First-principles data

protolytic elimination of HF from TiF$_{4}$ + CH$_{3}$CH$_{2}$OH to form Ti(CH$_{3}$CH$_{2}$O)F$_{3}$ in the gas phase; PW6B95-D3(BJ)//ωB97X-D3(BJ) (remark: the same calculation in ωB97M-V missed its lab check on transition metals' reaction enthalpies); Δ$_{r}$H(298 K) 15.3 kJ/mol
excess Au atom in non-crystalline Ru$_{70}$Ta$_{30}$, relaxed from the largest voids, site-averaged; r²SCAN (remark: not checked against measurements; a learned potential made the glass); heat of solution relative to bulk Au 0.57 eV; solution energy at the saddle point of the lowest-barrier hop, relative to bulk Au 2.53 eV
antipolar orthorhombic (Pbca) HfO2 with Y on 6.25% of the cation sites and V on 6.25% of the cation sites, stress-free, one quasi-random Hf28Y2V2O64 cell; r²SCAN (remark: not checked against measurements); energy relative to the polar orthorhombic Pca2_1 phase 2.7 meV per formula unit
cubic RhAl (space group Pm$\bar{3}$m, no. 221), sodium impurity atoms dissolved, chemical potentials bounded by the elemental phases or spontaneous vacancy formation, competing compounds not considered; RPBE on r²SCAN geometries (remark: the same calculation in r2SCAN missed its lab check; this route is in doubt); equilibrium activation energy Q for diffusion via Rh vacancies in the Rh-rich limit, measured from its lowest-energy site 7.67 eV; Q (V_Al mechanism, equilibrium, Rh-rich, from the most stable site) 2.05 eV; Q (V_Rh mechanism, equilibrium, Al-rich, from the most stable site) 3.01 eV; equilibrium activation energy Q for diffusion via Al vacancies in the Al-rich limit, measured from its lowest-energy site 3.73 eV
bare β-Ga2O3(010), Cl atom (in Cl4Ta; bonded to Ta, and to Ga of the surface; Cl-Ta 2.40 Å, Cl-surface Ga 2.36 Å; one of 2 alike) of reacted TaCl5 (split into Cl4Ta (on Ga and O) and Cl (on Ga)), coverage 0.73 per nm²; r²SCAN ΔSCF on r²SCAN+rVV10 geometries (remark: its lab check passed, but had no case like this; the surface is metastable, as it has a lower form; other products may be lower); Cl 2p3/2 BE (vs. E$_{vac}$ of the adsorbate-free surface, one-point calibration to experiment) 205.51 eV
amorphous In-Ga-Zn-O (In:Ga:Zn = 3:1:2), In atom (bonded to 6 O; 2.85 Å from the defect) at interstitial H (charge -1; as a hydroxyl; nearest metals Ga at 2.3 Å, Zn at 2.6 Å, In at 2.7 Å, Ga at 2.8 Å and In at 2.8 Å); r²SCAN (remark: not checked against measurements; a learned potential made the glass; it may ionize in a larger cell; metals trap two of the electrons, and in HSE06 such forms are almost never as stable as charge +1; without the cell's charged background, about 0.2 eV higher per unit of positive charge; with the core hole its sign may differ); initial-state In 1s core-level binding energy shift relative to the In average in the defect-free film 0.06 eV; In 1s BE shift (initial state only, same atom, defective minus pristine) -0.02 eV
amorphous In-Ga-Zn-O (In:Ga:Zn = 1:3:2), O atom (bonded to 1 In, 2 Ga and 1 Zn at 1.93 to 2.16 Å), quenched sample no. 6, free of defects; LAK on r²SCAN geometries (remark: such values missed their lab check; a learned potential made the glass); ¹⁷O quadrupole coupling C_Q (eQV_zz/h) -2.38 MHz
amorphous In2O3, O atom (bonded to 4 In at 2.16 to 2.60 Å), defect-free, quenched sample 5; r²SCAN with semicore states (remark: such values missed their lab check; a learned potential made the glass); ¹⁷O quadrupole coupling C_Q (eQV_zz/h) -2.55 MHz
normal As–As bond plus one extra H atom near the interface of Al$_{2}$O$_{3}$ with As-terminated GaAs(001), 1.0 Å into the GaAs from its upper (001) interface with Al$_{2}$O$_{3}$, arsenic-terminated (interface 1); r²SCAN (remark: one site in one model; a metastable level in HSE06; the same calculation in HSE06 missed its lab check); (0/-1) charge transition level above the VBM of GaAs 0.04 eV
gaseous SeBr4, name: selenium tetrabromide; binary-encounter-Bethe (BEB) theory on Hartree-Fock orbitals with an ωB97M-V threshold (remark: this method missed its lab check); total electron ionization (EI) cross-section maximum 19.2 Å²
elementary step H$_{2}$O$_{2}$* → OOH* + H* on CO-covered Ir(111) with 7.8 preadsorbed CO per nm², supercell area of 1.03 nm²; harmonic transition-state theory on optB88-vdW//rev-vdW-DF2 (remark: the same calculation in rev-vdW-DF2 missed its lab check on clean surfaces' barriers; the layer rearranges into a higher form than its reference, and a lower one may exist); lg(k$_{fwd}$/s⁻¹) at 200 °C 8.4; lg(k$_{fwd}$/s⁻¹) at 300 °C 9.3; lg(k$_{fwd}$/s⁻¹) at 400 °C 9.9
β-Si$_{3}$N$_{4}$(0001) with 6.0 NH$_{2}$/nm² and 6.0 NH/nm², band of the Si-N stretch of NH2 bonded to Si (mixed with the motion of the slab's own bonds; 2 modes per cell) at the reacting site after the step N-H* + RuCp2 → N-Ru(C5H5)* + CpH, 1.5 nm² surface cell; HSE06-D3(BJ) (remark: not checked against measurements; the product may have lower forms); infrared intensity per cell for polarization perpendicular to the surface 9.4 km/mol
elementary step CHC(C)NH$_{2}$* → CHC(C)NH* + H* at the Co/Si-terminated (110) surface of CoSi$_{2}$; optB88-vdW//rev-vdW-DF2 (remark: the same calculation in rev-vdW-DF2 missed its lab check); forward activation barrier from the adsorbed reactant 0.88 eV
a single Al adatom on Pt(111) under 3% of biaxial tension; r²SCAN+rVV10 (remark: this method missed its lab check on metal adatoms; the slab's magnetism may be an artefact); ΔE$_{ads}$ from the free atom (negative = exothermic) -5.472 eV
wurtzite GaN (space group P63mc), Cd on Ga's site, charge 0, spin 1/2, about Cs symmetry, nucleus: Ga with 4 N at 1.94 to 1.95 Å, 1.95 Å from the atom with the most spin; PBEsol on HSE06 geometries (remark: the isotropic part lacks core polarization); isotropic hf interaction constant a of ⁶⁹Ga -42.4 MHz; ⁶⁹Ga anisotropic hyperfine parameter b (A∥ = a + 2b) 1.68 MHz
excess In atom in non-crystalline La$_{2}$Si$_{2}$O$_{7}$, q = 0, average of the lowest-energy sites of the cells; r²SCAN (remark: not checked against measurements; a learned potential made the glass); heat of solution relative to bulk In 2.09 eV; insertion energy relative to an isolated In atom -0.31 eV